DFT results

Compound; Symmetry; Functional; Absorptive part ε2 of the interband dielectric function averaged from 800 to 2500 nm
yttrium iridium gallium silicide (Y₃IrGa₃Si₂); P6̄2m, No. 189; r2SCAN; 13
Ni-Rh-Cu compound Ni₂RhCu; P4/mmm, No. 123; r2SCAN; 62
Ba-Ag-Zn-Bi compound Ba₂Ag₃ZnBi₄; P4̄m2, No. 115; r2SCAN+rVV10; 16
Rh2Al5; P63/mmc; r2SCAN; 35